BaI2 (space group P-62m) / r2SCAN+rVV10 / average Bader volume of Ba 28.7 Å3 / average Bader volume of I 47.8 Å3
K2ZnHfO4 (space group I-4) / DFT-HSE06 / calculated Eg^dir 5.14 eV / calculated Eg (with SOC) 4.64 eV / calculated minimum direct band gap with spin-orbit coupling 5.13 eV
RuRhIn2 (space group P4/mmm, No. 123) / DFT-r2SCAN / Im ε_inter at ħω = 3 eV 12 / Im ε_inter at ħω = 5 eV 5.0
Rb2SiSe2S (space group C2/m) / DFT-HSE06 / calculated Eg^dir 3.47 eV / calculated Eg (with SOC) 3.46 eV